Calculated properties

[DD-PBE0 on HSE06 geometries] α-Al2O3, Ga on the Al site (Ga_{Al}), charge +1, spin 1/2, about C1 symmetry, nucleus: Al with 6 O at 1.83 to 2.03 Å, 2.03 Å from the atom with the most spin: quadrupole coupling eQVzz/h of ²⁷Al = 3.86 MHz, net spin on the atom (in its Voronoi cell) = -0.005 electrons
[hybrid DFT (HSE06)] AlN (aluminum nitride), defect pair of a N vacancy and C on the N site (V_{N}–C_{N}), charge +1, spin 1/2, about Cs symmetry, nucleus: Al with 3 N at 1.84 to 1.90 Å, 3.42 Å from the atom with the most spin: quadrupole coupling eQVzz/h of ²⁷Al = 21.5 MHz, field-gradient asymmetry η = 0.52, net spin on the atom (in its Voronoi cell) = 0.142 electrons, net s spin on the atom (in its PAW sphere) = 0.005 electrons, net p spin on the atom (in its PAW sphere) = 0.017 electrons, net d spin on the atom (in its PAW sphere) = 0.005 electrons